Calculated properties

| Crystal | System | Functional | Remark | Result |
|---|---|---|---|---|
| amorphous Al2O3 with 7.2 OH groups per square nanometer | reaction O-H* + TiCl4 → O-TiCl3* + HCl (first ligand exchange), cell cross-section 1.11 nm² parallel to the surface | r2SCAN+rVV10 | this method missed its lab check on barriers; a lower path may exist; one patch of a glass that a learned potential made; other bonds change too | barrier height referenced to the adsorbed state 0.68 eV; apparent activation energy (TS relative to the separated reactants) -0.92 eV; reverse activation energy from the adsorbed products 0.27 eV; energetic span δE, max(E_j − E_i) with state j after state i, desorption included 0.68 eV |
| reaction Pt(CH3)2(cod)(g) + 10 HCOOH(g) → Pt(s) + 20 CO(g) + 19 H2(g) | cod: 1,5-cyclooctadiene | r2SCAN+rVV10//rev-vdW-DF2 | this method missed its lab check, putting depositions too far uphill | electronic contribution to the reaction energy 27.84 eV; Gibbs free energy change at 200 °C for gaseous reactants and products each at 1 bar 4.61 eV; Gibbs free energy change at 300 °C for gaseous reactants and products each at 1 bar 0.76 eV; Gibbs free energy change at 400 °C for gaseous reactants and products each at 1 bar -3.12 eV |
| antipolar orthorhombic (Pbca) Hf0.5Zr0.5O2 with La on 12.5% of the cation sites and compensating vacancies on 3.12% of the O sites | clamped to the polar phase's (111) plane at 0% biaxial strain, in its own lowest orientation, one quasi-random Hf14Zr14La4O62 cell | r2SCAN | not checked against measurements | film energy relative to the polar orthorhombic phase (Pca2_1) film 1.3 meV per formula unit |
| gallium(III) nitride | P_N–S_N, charge +1, atom: Ga with 2 N at 1.89 Å, 1 P at 2.18 Å and 1 S at 2.25 Å, 2.2 Å from the defect | HSE06 ΔSCF on r2SCAN geometries | such values missed their lab check, which had only other elements | ΔE_B(Ga 2p) relative to the perfect crystal 0.56 eV |